Simulation summary

clean Si(001)-(2×1) surface, reaction AsH2C(CH3)3(g) → AsHC(CH3)3* + H* (dissociative adsorption) at facing atoms of two dimer rows (bare Si and bare Si), 2.36 nm² cell / r²SCAN+rVV10 (remark: its k-points omit Γ, so the gap may be too wide) / position of the slab's highest filled level on the vacuum scale prior to the reaction step: -5.35 eV / lowest unoccupied energy level of the starting slab with respect to vacuum: -4.77 eV
α-cristobalite SiO2(101) with 4.9 single silanols per nm², after replacing 1.2 OH per nm² by F, 1.63 nm² cell / HSE06//r²SCAN+rVV10 / valence band edge of the slab, referenced to the vacuum level: -9.27 eV / lowest empty electronic level of the slab, measured from vacuum: -1.46 eV
β-Si3N4(0001) with 6.0 NH2 and 6.0 NH per nm², after replacing 6.0 NH2 per nm² by Cl, 1.50 nm² cell / HSE06//r²SCAN+rVV10 / valence band edge of the slab, referenced to the vacuum level: -7.08 eV / lowest empty electronic level of the slab, measured from vacuum: -2.04 eV